Computed values

Au2In (Fd-3m) was studied in DFT (PBEsol) (remark: without LO-TO splitting), where its highest zone-center phonon frequency equals 214 cm⁻¹.

BaTiAs2 (P63/mmc) (+2.4% biaxial strain in the (0001) plane) was studied in DFT (PBEsol) (remark: without LO-TO splitting), where its highest zone-center phonon frequency equals 242 cm⁻¹.

Ba6SrCa2Zn3 (Cmm2) (+3% biaxial strain in the (001) plane) was studied in DFT (r2SCAN) (remark: without LO-TO splitting), where its highest zone-center phonon frequency equals 138 cm⁻¹.

Within rVV10, HgPbS2 (P-4m2) (remark: without LO-TO splitting) is found to have a highest zone-center phonon frequency of 239 cm⁻¹.

Within SevenNet-0+D3(BJ) (machine-learned potential), AgInP2Se5S (P1) (remark: without LO-TO splitting) is found to have a highest zone-center phonon frequency of 480 cm⁻¹.

Within DFT (PBEsol), GeTiO4 (Pmmm) (remark: without LO-TO splitting) is found to have a highest zone-center phonon frequency of 821 cm⁻¹.

Within EAM (force field), PtAu3 (C2/m) (-2.4% biaxial strain in the (001) plane) (remark: without LO-TO splitting) is found to have a highest zone-center phonon frequency of 142 cm⁻¹.

Nb5Mo3 (P4/mmm) (at 1.5 GPa) was studied in PET-OMat-S (machine-learned potential) (remark: without LO-TO splitting), where its highest zone-center phonon frequency equals 250 cm⁻¹.

Within DFT (PBEsol), InGa3P2As2 (Amm2) (remark: without LO-TO splitting) is found to have a highest zone-center phonon frequency of 343 cm⁻¹.

LiCu3 (Pm-3m) (+2.4% shear strain between [110] and [001]) was studied in DFT (r2SCAN) (remark: without LO-TO splitting), where its highest zone-center phonon frequency equals 440 cm⁻¹.

Nb2FePtSn2 (I-42d) (+1.5% biaxial strain in the (100) plane) was studied in PET-OMat-S (machine-learned potential) (remark: without LO-TO splitting), where its highest zone-center phonon frequency equals 256 cm⁻¹.

Within DFT (r2SCAN), Cd5ZnS5Se (P3m1) (remark: without LO-TO splitting) is found to have a highest zone-center phonon frequency of 319 cm⁻¹.